Formula & Space group & Case & Theory & Remark & Result \\
\hline
ZrCuSn(11$\bar{2}$0) surface & #186 & thickness t = 4.4 Å & r²SCAN & - & electronic density of states near the Fermi level (within about 0.2 eV) 0.731 states/eV per atom \\
MgTiIrPt & #119 & - & WC & - & electronic density of states near the Fermi level (within about 0.2 eV) 0.306 states/eV per atom; average Fermi velocity 6.090 10⁵ m/s \\
Ag$_{4}$Cu(10$\bar{1}$1) surface & #166 & thickness t = 9.8 Å & r²SCAN & - & electronic density of states near the Fermi level (within about 0.2 eV) 0.260 states/eV per atom \\
Ti3Te2 & I4/mmm & sheet, 1 layer & vdW-DF2 & - & electronic density of states near the Fermi level (within about 0.2 eV) 1.065 states/eV per atom \\
Ca$_{3}$Mg$_{2}$Ga$_{4}$(110) surface & #12 & thickness t = 12.4 Å & HSE06 & - & electronic density of states near the Fermi level (within about 0.2 eV) 0.538 states/eV per atom \\
Pt$_{2}$AgGa$_{2}$(100) surface & #127 & thickness t = 3.7 Å & r2SCAN+SOC & - & electronic density of states near the Fermi level (within about 0.2 eV) 0.479 states/eV per atom \\
Mg5Ni & P4/mmm & (101) surface, 9.0 Å film & r2SCAN+rVV10 & doubtful & electronic density of states near the Fermi level (within about 0.2 eV) 0.468 states/eV per atom \\
rutile-type molybdenum dioxide(110) surface & - & thickness t = 3.5 Å & HSE06 & - & electronic density of states near the Fermi level (within about 0.2 eV) 0.392 states/eV per atom \\
Pt$_{3}$Sb$_{2}$ & #72 & - & r²SCAN & - & electronic density of states near the Fermi level (within about 0.2 eV) 0.295 states/eV per atom \\
MnPtAl(11$\bar{2}$0) surface & #194 & thickness t = 8.6 Å & PBEsol & - & electronic density of states near the Fermi level (within about 0.2 eV) 0.723 states/eV per atom; near-E$_{F}$ spin polarization -42.65 %; largest single-site spin moment (m$_{max}$) 3.538 Bohr magnetons \\
BaSrPtSi & - & film with its surfaces parallel to the (11$\bar{2}$0) planes, thickness t ≈ 11 Å (ordered-cell indices), K substitution at the outermost Ba sites & HSE06 & - & electronic density of states near the Fermi level (within about 0.2 eV) 0.542 states/eV per atom \\
HfZrTaS$_{6}$ & #8 & - & LDA & - & electronic density of states near the Fermi level (within about 0.2 eV) 0.331 states/eV per atom \\
Y$_{2}$Pd$_{2}$Au & #127 & - & rMS-RPBEl & doubtful & electronic density of states near the Fermi level (within about 0.2 eV) 0.527 states/eV per atom \\
VMo$_{6}$(0001) surface & #166 & thickness t = 12.6 Å & HISS & - & electronic density of states near the Fermi level (within about 0.2 eV) 0.626 states/eV per atom \\
WIrCo$_{2}$ & - & film with its surfaces parallel to the (010) planes, ~9 Å thick ({10-10} of the parent hexagonal lattice), outermost Ir replaced by Ni & PBEsol & - & electronic density of states near the Fermi level (within about 0.2 eV) 0.994 states/eV per atom; near-E$_{F}$ spin polarization -10.60 %; largest single-site spin moment (m$_{max}$) 0.588 Bohr magnetons \\
Ti6RuFe & I4/mmm & (100) surface, 6.3 Å film & r²SCAN & - & electronic density of states near the Fermi level (within about 0.2 eV) 1.065 states/eV per atom \\